GaSr2SiP in P2_1/m
functional: PET-OMat-S (machine-learned potential)
lowest zone-center optical phonon frequency (negative if imaginary): 56.48 cm⁻¹

In2Zn2As2SeS in Pm, +2.25% shear deformation between [100] and [010]
functional: PBE0
lowest photon energy hν with α ≥ 10 μm⁻¹: 3.201 eV
reflectance (589 nm): 24.17 %
refractive index at 589 nm: 2.930
extinction coefficient κ (λ = 589 nm): 0.103
refractive index at 193 nm: 2.498
extinction coefficient κ (λ = 193 nm): 2.530

SnNi3Pt4 in I4/mmm, in the ferromagnetic phase
functional: DFT (LDA)
remark: doubtful: it includes the strain energy of another functional's geometry
E_f: -0.20 eV per atom

Sr2SiPtO6 in I4/m
functional: hybrid DFT (HSE06)
D_calc: 7.455 g/cm3
average nearest-neighbour interatomic distance: 1.971 Å
lattice constant a: 5.318 Å
cell length c: 7.787 Å
mean distance between the silicon site and the 6 closest atoms: 1.811 Å

Zn3Rh2MgSi2 in P3m1
functional: DFT (PBEsol)
E_f: -0.49 eV per atom

CaIn4As2 in C2/m
functional: PET-OMat-S (machine-learned potential)
E_f: -0.27 eV per atom

Pt3Se in Cmcm, P = 12 GPa
functional: DFT (r2SCAN)
distance from selenium to the furthest atom in its first coordination sphere: 2.983 Å
volumetric strain: -7.667 %

Mn3CrHf2 in R-3m, (10-10) in-plane biaxial strain of +2.4%
functional: DFT (r2SCAN)
remark: doubtful
density of electronic states g(E) within roughly 0.2 eV on either side of the Fermi level: 0.533 states/eV per atom
spin polarization near the Fermi level: 35.49 %
highest spin moment of any atom: 2.330 μ_B

gamma-InSe in R3m, +1% uniaxial strain along [1-100]
functional: HSE06+D3
mean lateral strain ε_lat: -0.333 %

BiNa2Cs in R-3m
functional: DFT (r2SCAN)
Debye temperature from elastic constants: 138.2 K

RhPtCa2Si2 in P2_1/m, (001) in-plane biaxial strain of -1.5%
functional: DFT (r2SCAN)
density of electronic states g(E) within roughly 0.4 eV on either side of the Fermi level: 0.512 states/eV per atom
strain energy E_s: 3.828 meV atom⁻¹
average in-plane stress (σ_xx + σ_yy)/2 (tensile > 0): -1.998 GPa

HfCoNiSi2 in Cccm, +1.2% biaxial strain in the (001) plane
functional: DFT (r2SCAN)
distance from nickel to the furthest atom in its first coordination sphere: 2.261 Å
relative change in the (001) interplanar spacing: -0.750 %